DFT results

With HSE06, we obtain for orthorhombic ordered SrZn1.5Hg0.5Al2 in Amm2, no. 38 a density of states within about 0.4 eV of the Fermi level of 0.309 states/eV per atom, a highest zone-centre vibration of the computed cell of 256.4 cm⁻¹ and an energy of mixing from SrZn2Al2 and SrHg2Al2 in the I4/mmm structure of -7.349 meV/atom.

Calculations on AgLu2AsSe2 in I-4m2 with r2SCAN (remark: without LO-TO splitting) yield a highest zone-center phonon frequency of 202 cm-1.

Calculations on chalcopyrite CdGeAs2 (-1.5% axial strain in the [110] direction) with r2SCAN yield an energy relative to the unstrained cell of 1.464 meV/atom and a uniaxial stress, positive in tension of -1.250 GPa.

With r2SCAN+D3(BJ)-ATM, we obtain for tetragonal ordered Sr0.5Ca0.5HfN2 in P4mm, no. 99 (remark: doubtful) a mean electron effective mass of 0.35 m_e.

With SevenNet-l3i5 (machine-learned potential), we obtain for rhombohedral Sc-Ru-Pt compound Sc2Ru3Pt in R-3m, no. 166 a formation energy of -0.56 eV/atom.

Calculations on tetragonal GaAl2BN4 in I-4, no. 82 with PBEsol on HSE06 bands with spin–orbit coupling yield a hole mobility at 300 K (in the basal plane) of 73.69 cm²/(V s), a hole mobility at 300 K (along c) of 75.01 cm²/(V s), a hole mobility at 300 K (in the strained plane, on average) of 73.69 cm²/(V s) and a hole mobility at 300 K (normal to the strained plane) of 75.01 cm²/(V s).

Calculations on orthorhombic aluminum niobium oxide (AlNbO4) in Cmmm, no. 65 with PBEsol yield a mean electron effective mass of 0.84 m_e.

With r2SCAN+SOC, we obtain for Ti2RuSi2 in Immm (+0.8% biaxial strain in the (001) plane) a density of states within about 0.2 eV of the Fermi level of 0.645 states/eV per atom, an energy relative to the unstrained cell of 2.668 meV/atom and a mean in-plane stress, positive in tension of 3.568 GPa.

With Stillinger-Weber (force field), we obtain for Hg6S2TeSe3 in P1 a bulk modulus of 55 GPa.

Calculations on Cu2B2STe3 in C2 with r2SCAN+D3(BJ) yield a hole mass (harmonic mean over directions) of 0.234 m_e.

With PBEsol, we obtain for InGa2As3 in P63mc (remark: without LO-TO splitting) a highest zone-center phonon frequency of 265 cm-1.

With PET-OMAD-S (machine-learned potential), we obtain for tetragonal Hf2Nb2CN3 in P4mm, no. 99 a formation energy of -1.44 eV/atom.

With r2SCAN, we obtain for triclinic MgBeSn2P2As2 in P1, no. 1 (ε_biax = +1% in the (001) plane) an energy relative to the unstrained cell of 1.419 meV/atom and a mean in-plane stress, positive in tension of 0.952 GPa.

Calculations on rhombohedral niobium gold carbide (Nb2AuC) in R-3m, no. 166 with PBEsol yield a resistivity times mean free path, ρλ (mean over directions) of 10.90 10⁻¹⁶ Ω m², a resistivity times mean free path, ρλ (in the basal plane) of 9.211 10⁻¹⁶ Ω m², a resistivity times mean free path, ρλ (along c) of 17.24 10⁻¹⁶ Ω m², a Poisson's ratio (Hill average) of 0.311, a longitudinal speed of sound in a polycrystal of 5.452 km/s and a transverse speed of sound in a polycrystal of 2.854 km/s.

With HSE06, we obtain for rhombohedral Na3WO3F3 in R3, no. 146 (remark: doubtful) a hole mass (harmonic mean over directions) of 8.999 m_e.

Calculations on hexagonal ordered GaTe0.5Se0.5 in P-6m2, no. 187 with LDA yield a volume of 26.0 Å³/atom.

Calculations on CaGeO2S in P4mm with rMS-RPBEl yield a density of states within about 0.2 eV of the Fermi level of 0.089 states/eV per atom.

Calculations on tetragonal manganese tin nitride (MnSnN2) in I-42d, no. 122 (using the ZnSnN2 cell parameters) with PBEsol yield a density of states within about 0.2 eV of the Fermi level of 0.301 states/eV per atom, a spin polarisation near the Fermi level of 44.76 % and a largest spin moment on one atom of 3.809 μB.

Calculations on trigonal ordered In1.5Ga1.5N2As in P3m1, no. 156 with SCAN (remark: doubtful: it includes the strain energy of another functional's geometry) yield a formation energy of -0.08 eV/atom.

With GFN1-xTB (tight binding), we obtain for tetragonal B3N2P in I-4m2, no. 119 (at a pressure of 6 GPa) a computed band gap of 3.24 eV.

Calculations on rhombohedral ordered Cd0.5Zn0.5S0.75Te0.25 in R3m, no. 160 ((0001) in-plane biaxial strain of -3%, no out-of-plane cell relaxation) with HSE06 yield a computed smallest direct gap of 0.417 eV.

Calculations on rhombohedral magnesium lanthanum hafnium oxide (MgLa2HfO6) in R3, no. 146 with MACE-MPA-0 (machine-learned potential) yield a volume of 13.4 Å³/atom.

With PBEsol, we obtain for Ti2CuPtGa2 in P-6m2 a resistivity times mean free path, ρλ (in the basal plane) of 21.13 10⁻¹⁶ Ω m², a resistivity times mean free path, ρλ (along c) of 4.402 10⁻¹⁶ Ω m², a Poisson's ratio (Hill average) of 0.312, a longitudinal speed of sound in a polycrystal of 5.151 km/s, a transverse speed of sound in a polycrystal of 2.690 km/s and an elastic Debye temperature of 367.0 K.

With HSE06, we obtain for orthorhombic barium lead strontium oxide (Ba2PbSrO4) in Cmmm, no. 65 (remark: doubtful: the cell and its end members may not have kept one structure) an energy of mixing from Ba3SrO4 and Pb3SrO4 in the Cmmm structure of -1.355 meV/atom.